Computed values

Calculations on LaYO₃ (P3m1, trigonal) ([0001] axis strained by +2%, remaining dimensions unchanged) with GGA-PBEsol (remark: doubtful) yield a directional harmonic mean hole mass ⟨1/mh*⟩⁻¹ of 1.711 m_e. Calculations on Ba₂LaNbS₆ (C2/m, monoclinic) with WC yield a directional harmonic mean hole mass ⟨1/mh*⟩⁻¹ of 1.363 m_e. Calculations on HfPtS₂Se₂ (P3m1, trigonal) (under uniaxial strain of -1% in the [1-100] direction) with PBE+D3(BJ) (remark: doubtful: the gap is so narrow that the bands may be inverted) yield a directional harmonic mean hole mass ⟨1/mh*⟩⁻¹ of 0.995 m_e. With GLLB-SC, we obtain for Mg₂CdCaSe₄ (Cm, monoclinic) (remark: doubtful) a directional harmonic mean hole mass ⟨1/mh*⟩⁻¹ of 1.631 m_e. With GGA-PBEsol, we obtain for delafossite ScCuO₂ (R-3m, rhombohedral) (remark: doubtful) a directional harmonic mean hole mass ⟨1/mh*⟩⁻¹ of 0.901 m_e. Calculations on CsLuS₂O₈ (C2/m, monoclinic) (ε_biax = +1.5% in the (100) plane, all other strains zero) with PBE+D3(BJ) (remark: doubtful) yield a directional harmonic mean hole mass ⟨1/mh*⟩⁻¹ of 4.254 m_e. Calculations on Ge3Sc2Se3Te3 (C2/m) (+1.6% uniaxial strain along [001]) with GGA-PBE (remark: doubtful: the gap is so narrow that the bands may be inverted) yield a directional harmonic mean hole mass ⟨1/mh*⟩⁻¹ of 0.353 m_e. With GGA-PBEsol, we obtain for GaAlN₂ (Cm, monoclinic) ([010] axis strained by +1%, remaining dimensions unchanged) a directional harmonic mean hole mass ⟨1/mh*⟩⁻¹ of 0.597 m_e, a strain-induced change in total energy of 1.152 meV/atom and a σ (uniaxial, tension positive) of 3.556 GPa. With GGA-PBE, we obtain for K₂PbSnCl₆ (P4/mmm, tetragonal) a directional harmonic mean hole mass ⟨1/mh*⟩⁻¹ of 0.151 m_e. Calculations on a free-standing 2D crystal of PbGeO₂ with WC yield a directional harmonic mean hole mass ⟨1/mh*⟩⁻¹ of 1.778 m_e. Calculations on NaK₃H₄ (Pmmm, orthorhombic) with LDA yield a directional harmonic mean hole mass ⟨1/mh*⟩⁻¹ of 0.991 m_e, a Hill shear modulus of 13.34 GPa, a Young's modulus E in the Hill approximation of 32.39 GPa, a Hill-averaged Poisson ratio of 0.214 and a polycrystalline longitudinal elastic wave velocity vl of 4.796 km s⁻¹. With r²SCAN, we obtain for Sc₂GaAlO₆ (P-6m2, hexagonal) a directional harmonic mean hole mass ⟨1/mh*⟩⁻¹ of 1.165 m_e. Calculations on PbGeSiN₄ (Pm, monoclinic) (at the lattice parameters of SnGeSiN₄) with GGA-PBEsol (remark: doubtful) yield a directional harmonic mean hole mass ⟨1/mh*⟩⁻¹ of 1.438 m_e. Calculations on Ga₄AlP₂As₃ (I-4m2, tetragonal) with r²SCAN yield a directional harmonic mean hole mass ⟨1/mh*⟩⁻¹ of 0.195 m_e. With r²SCAN, we obtain for GeHf₂O₆ (C222, orthorhombic) ((100) in-plane biaxial strain of -2%) (remark: doubtful) a directional harmonic mean hole mass ⟨1/mh*⟩⁻¹ of 2.748 m_e. With GGA-PBE, we obtain for HfZrO₄ (P-4m2, tetragonal) ((001) in-plane biaxial strain of +1.6%) (remark: doubtful) a directional harmonic mean hole mass ⟨1/mh*⟩⁻¹ of 1.436 m_e. Calculations on SnSSe (C2/m, monoclinic) (under uniaxial strain of -1% in the [010] direction) with PBE+D3(BJ) (remark: doubtful) yield a directional harmonic mean hole mass ⟨1/mh*⟩⁻¹ of 0.387 m_e. Calculations on Sr₃MgPtO₆ (R-3c, rhombohedral) with revPBE (remark: doubtful: the differences between the cells may be largely numerical noise or rounding) yield a directional harmonic mean hole mass ⟨1/mh*⟩⁻¹ of 1.749 m_e. Calculations on SnSiO₄ (P2₁, monoclinic) ((010) in-plane biaxial strain of -0.5%) with GGA-PBEsol yield a directional harmonic mean hole mass ⟨1/mh*⟩⁻¹ of 4.687 m_e, a strain-induced change in total energy of 0.279 meV/atom and a half-trace of the in-plane stress tensor (compression negative) of -0.234 GPa. With GGA-PBEsol, we obtain for LaSb₅O₁₂ (R-3m, rhombohedral) (ε_biax = +2.4% in the (0001) plane, all other strains zero) (remark: doubtful) a directional harmonic mean hole mass ⟨1/mh*⟩⁻¹ of 2.113 m_e. Calculations on ZnAl₂ZrN₄ (Pm, monoclinic) with GGA-PBE (remark: doubtful) yield a directional harmonic mean hole mass ⟨1/mh*⟩⁻¹ of 2.302 m_e. With GLLB-SC, we obtain for Cu2InAlSe4 (P-3m1) (+1.5% uniaxial strain along [11-20]) a directional harmonic mean hole mass ⟨1/mh*⟩⁻¹ of 0.657 m_e. Calculations on GaAl₃N₄ (Cc, monoclinic) with GGA-PBEsol (remark: doubtful) yield a directional harmonic mean hole mass ⟨1/mh*⟩⁻¹ of 0.588 m_e. Calculations on MnBi₂S₄ (R-3m, rhombohedral) with optB88-vdW yield a directional harmonic mean hole mass ⟨1/mh*⟩⁻¹ of 0.446 m_e and a largest atomic spin magnetic moment of 4.405 Bohr magnetons. With r²SCAN, we obtain for TaSbO₅ (I4mm, tetragonal) (remark: doubtful) a directional harmonic mean hole mass ⟨1/mh*⟩⁻¹ of 1.504 m_e. With GFN1-xTB (tight binding), we obtain for HfSi₃C₄ (P3m1, trigonal) (at p = 5 GPa) (remark: doubtful) a directional harmonic mean hole mass ⟨1/mh*⟩⁻¹ of 3.583 m_e. With GGA-PBEsol, we obtain for a free-standing 2D crystal of Ge₂PBr (remark: doubtful) a directional harmonic mean hole mass ⟨1/mh*⟩⁻¹ of 0.430 m_e. With GGA-PBEsol, we obtain for BaSrHfSnO₆ (Pmmm, orthorhombic) (under uniaxial strain of -1.6% in the [010] direction) a directional harmonic mean hole mass ⟨1/mh*⟩⁻¹ of 1.145 m_e. With PBE+D3, we obtain for xanthoconite (Ag₃AsS₃) (under uniaxial strain of -2% in the [001] direction) a directional harmonic mean hole mass ⟨1/mh*⟩⁻¹ of 1.341 m_e. With BLYP, we obtain for B₄AlNAs₄ (R3m, rhombohedral) a directional harmonic mean hole mass ⟨1/mh*⟩⁻¹ of 0.325 m_e. With r²SCAN, we obtain for SrPbTi₂O₆ (P4/mmm, tetragonal) ((001) in-plane biaxial strain of -1%) (remark: doubtful) a directional harmonic mean hole mass ⟨1/mh*⟩⁻¹ of 0.841 m_e. With LDA, we obtain for orthorhombic CaHfO3 (Pnma) (+0.5% biaxial strain in the (100) plane) a directional harmonic mean hole mass ⟨1/mh*⟩⁻¹ of 0.801 m_e, a strain-induced change in total energy of 0.526 meV/atom and a half-trace of the in-plane stress tensor (compression negative) of 1.633 GPa.